{"compound": "BiMnSe3", "space_group": "P21/m", "method": "r²SCAN+rVV10", "mean Bader charge (Bi) [e]": 1.11, "mean Bader charge (Mn) [e]": 1.19, "mean Bader charge (Se) [e]": -0.77}
{"compound": "InBiNa₂Cl₆", "space_group": "R3, rhombohedral", "method": "r²SCAN+rVV10", "electron density of states mass [m_e]": 11, "effective density of conduction states at 300 K [per cm³]": 9.1e+20, "distance to the next conduction band [eV]": 0.02, "hole mass [m_e]": 5.2, "hole density of states mass [m_e]": 8.9, "effective density of valence states at 300 K [per cm³]": 6.7e+20}
{"compound": "PtPd₄Co", "space_group": "C2/m, monoclinic", "method": "r2SCAN", "site moments (Co) [μB]": 2.37, "site moments (Pt) [μB]": 0.40}
{"compound": "RbTl2PuI6", "space_group": "R3", "method": "r²SCAN+rVV10", "calculated band gap [eV]": 1.1}
{"compound": "ordered Sn₀.₅Ge₀.₅S", "space_group": "P2₁/m, monoclinic", "method": "r²SCAN+rVV10", "elastic constant (C11) [GPa]": 37.4, "elastic constant (C12) [GPa]": 36.5, "elastic constant (C13) [GPa]": 12.8, "elastic constant (C22) [GPa]": 89.9, "elastic constant (C23) [GPa]": 15.4, "elastic constant (C33) [GPa]": 49.3}
{"compound": "Rb2HgTe", "space_group": "Fm-3m", "method": "r²SCAN+rVV10", "volume [Å³ per atom]": 38}
{"compound": "SnI2O6F2", "space_group": "P21", "method": "r²SCAN+rVV10", "elastic constant (C46) [GPa]": 1.6}
{"compound": "MgYLa", "space_group": "Cmcm, orthorhombic", "method": "r2SCAN", "states at the Fermi level [per eV per atom]": 0.92}